{"compound": "vacuum-separated HfO₂ (001) slab containing 6 cation layers and constructed from the monoclinic structure (space group P21/c)", "system": "2×1 cell, bare, doped with 2 Sc for Hf and 1 O vacancy per 53 Å² cell, dopants in the middle layers", "method": "PBEsol on r²SCAN+rVV10 geometries", "remark": "not checked against measurements", "Sc doping energy relative to bixbyite Sc₂O₃ as reactant and monoclinic HfO₂ as product [eV per Sc]": 0.719, "absolute change in vacuum-level offset upon doping [eV]": 0.45}
{"compound": "free-standing (001) slab of polar orthorhombic (Pca21) Hf₀.₅Zr₀.₅O₂ with 6 cation layers", "system": "polar axis c, Hf and Zr in alternate planes, 1×2 cell, with 2 × (OH⁻ added on the positive face and H⁺ added on the negative face), doped with 2 Sc for Hf and 1 O vacancy per 53 Å² cell, dopants in the outermost cation layer at the polarization's positive face", "method": "r²SCAN on r²SCAN+rVV10 geometries", "remark": "not checked against measurements; includes a lasting rearrangement of the host", "Sc doping energy relative to bixbyite Sc₂O₃ as reactant and monoclinic HfO₂ as product [eV per Sc]": 0.033}